Simulation summary

1. Co3Ge2 (R-3m): GGA-PBEsol average DOS within approximately ±0.2 eV of the Fermi level 1.056 states/eV per atom, near-EF spin polarization -41.27 %, largest local magnetic moment (spin contribution) 0.325 Bohr magnetons
2. Mg3PdZn, thin film exposing the (110) face, ~9 Å thick, indexed on the ordered crystal's axes: HSE average DOS within approximately ±0.2 eV of the Fermi level 0.318 states/eV per atom
3. Co2Cu2Al(10-11) (R-3m), 6.6 Å thick film: HSE average DOS within approximately ±0.2 eV of the Fermi level 0.248 states/eV per atom, near-EF spin polarization 4.47 %, largest local magnetic moment (spin contribution) 1.940 Bohr magnetons
4. NbWMo2(1 0 0) (Immm), 6.3 Å thick film: r²SCAN average DOS within approximately ±0.2 eV of the Fermi level 0.917 states/eV per atom